{"formula": "GaAl2As2P", "sg": "P3m1", "case": "(11-20) surface, 7.9 Å film", "xc": "PBEsol+D3(BJ)", "calculated band-gap energy [eV]": 1.1}
{"formula": "alpha-quartz silica", "sg": "No. 154", "case": "(0001) surface, 7.3 Å thick film", "xc": "DFT (PBE)", "E_vac − E_CBM [eV]": 4.8, "expt.": "SiO2 (phase not stated): electron affinity = 0.9 eV"}
{"formula": "Al2InGaTe4", "sg": "I222", "xc": "DFT (PBEsol)", "ΔH_f [eV/atom]": -0.2}
{"formula": "cubic sodium bismuthide", "sg": "No. 225", "case": "(1 1 0) surface, 5.4 Å thick film", "xc": "DFT (PBE)", "E_vac − E_CBM [eV]": 3.1}
{"formula": "orthorhombic NbMoSe4", "sg": "No. 51", "case": "freestanding sheet, 1 ML", "xc": "PBE+D3(BJ)", "DOS near E_F (about ±0.2 eV) [states/eV per atom]": 0.687}
{"formula": "trigonal In3P2Sb", "sg": "No. 156", "case": "tellurium at the antimony position, 1 out of 4", "xc": "DFT (r2SCAN)", "remark": "doubtful", "substitution energy E_sub [eV]": 0.0}
{"formula": "monoclinic Fe5PtNi4", "sg": "No. 10", "case": "copper at the nickel position (next to 8 Fe, 3 Ni and 1 Pt), x_Cu = 25%", "xc": "DFT (PBE)", "lattice parameter along the a axis [Å]": 4.473, "b-axis lattice constant [Å]": 2.582, "length of lattice vector c [Å]": 10.56, "mean distance between the dopant and its 12 nearest neighbours [Å]": 2.589, "ΔV_atom/V_atom [%]": 1.006}
{"formula": "InGaSe2", "sg": "P-3m1", "xc": "PBE+D3(BJ)", "lattice parameter along the a axis [Å]": 3.891, "length of lattice vector c [Å]": 16.38, "D_calc [g/cc]": 5.296, "nearest-neighbor distance averaged over all atoms [Å]": 2.570, "mean interlayer distance [Å]": 8.189}
{"formula": "tetragonal Zr2Ga", "sg": "No. 140", "case": "(1 0 0) surface, 6.6 Å thick film", "xc": "DFT (PBEsol)", "γ_surf [J/m^2]": 2.2}
{"formula": "Bi2Sb2Se3Te3", "sg": "C2/m", "xc": "r2SCAN+D4", "ΔH_f [eV/atom]": -0.3}
{"formula": "rhombohedral Pb4S2SeTe", "sg": "No. 160", "case": "(11-20) surface, 11.0 Å thick film", "xc": "DFT (PBE)", "γ_surf [J/m^2]": 0.3}
{"formula": "B2 FeCo", "sg": "Pm-3m", "case": "Ni substituting for Fe, 1 in 16", "xc": "DFT (PBEsol)", "DOS near E_F (about ±0.4 eV) [states/eV per atom]": 0.761, "spin polarisation of the electronic states near the Fermi level [%]": -54.77, "total magnetization of the cell [μ_B]": 68.48, "largest local magnetic moment (spin contribution) [μ_B]": 2.720}
{"formula": "monoclinic BiSbTe3", "sg": "No. 10", "case": "freestanding sheet, 1 ML", "xc": "PBE+D3(BJ)", "E_vac − E_CBM [eV]": 4.3}
{"formula": "ruthenium ditelluride", "case": "(010) slab, thickness of about 13 Å, with substitution of the outermost Te by S", "xc": "DFT (r2SCAN)", "E_vac − E_VBM [eV]": 4.9}
{"formula": "β-yttrium disilicate", "case": "(1 1 0) surface, 5.4 Å thick film", "xc": "DFT (PBE)", "calculated band-gap energy [eV]": 3.7}
{"formula": "rhombohedral BiInSe3", "sg": "No. 160", "case": "freestanding sheet, 2 layers thick", "xc": "PBE+D3(BJ)", "nearest-neighbor distance averaged over all atoms [Å]": 2.799, "thickness excluding van der Waals radii [Å]": 16.05, "mean interlayer distance [Å]": 9.361}
{"formula": "PdNiAl3", "sg": "P3m1", "xc": "PET-OMat-S (machine-learned potential)", "minimum optical phonon frequency ω_min at the Γ point (imaginary modes negative) [1/cm]": 158.9}
{"formula": "monoclinic Sc3InN4", "sg": "No. 12", "case": "(0 1 0) surface, 4.8 Å thick film", "xc": "DFT (PBEsol)", "work function φ [eV]": 3.8}
{"formula": "Al4Zr3C6", "sg": "R-3m", "case": "P substituting for C (next to 6 Zr), 4.17% P", "xc": "DFT (PBEsol)", "lattice parameter along the a axis [Å]": 3.345, "length of lattice vector c [Å]": 49.18, "mean distance between the dopant and its 6 nearest neighbours [Å]": 2.469, "ΔV_atom/V_atom [%]": 1.720}
{"formula": "MgSiO3", "sg": "C2/m", "xc": "HSE06@PBE", "calculated band-gap energy [eV]": 6.5, "expt.": "MgSiO3 (enstatite, Pbca): band gap = 8.8 eV (300 K, normal-incidence specular reflectance)"}
{"formula": "zinc-blende ZnS", "sg": "No. 216", "case": "gallium at the zinc position, 1 out of 16", "xc": "DFT (r2SCAN)", "total magnetization of the cell [μ_B]": 0.925, "largest local magnetic moment (spin contribution) [μ_B]": 0.277}
{"formula": "hexagonal MoSiC2", "sg": "No. 186", "case": "neutral missing silicon atom, supercell of 32 atoms", "xc": "DFT (PBE)", "mean outward relaxation of the nearest neighbours around the defect [Å]": 0.287, "maximum displacement of a host atom from its unrelaxed position [Å]": 0.447}
{"formula": "monoclinic Sn2GeW3O15", "sg": "No. 8", "xc": "DFT (r2SCAN)", "remark": "doubtful: it includes the strain energy of another functional's geometry", "excess enthalpy over a mechanical mixture of Cm SnWO5 and Cm GeWO5 [meV/atom]": -5.388}
{"formula": "orthorhombic WMoSe4", "sg": "No. 51", "xc": "MACE-MPA-0+D3(BJ) (machine-learned potential)", "ΔH_f [eV/atom]": -0.7}